Computed values

[OFR2] CdPdSr2 in P4/mmm: DOS within ~0.2 eV of EF = 0.583 states/eV per atom
[vdW-DF2] PbCuLa in P63mc: DOS within ~0.2 eV of EF = 0.229 states/eV per atom
[TASK] ordered Si0.5Ge0.5 in P-6m2, (10-10) in-plane biaxial strain of -1.5%: calculated Eg = 0.78 eV [measured: Si0.5Ge0.5 (alloy, amorphous): optical gap = 1.45 eV (film, hydrogenated a-Si,Ge:H, about 50 at.% Ge, glow discharge, Tauc plot)]
[r2SCAN] NpAsTe in P4/nmm: DOS within ~0.2 eV of EF = 1.358 states/eV per atom, spin polarization ratio near the Fermi energy = 88.46 %, highest spin moment of any atom = 3.600 Bohr magnetons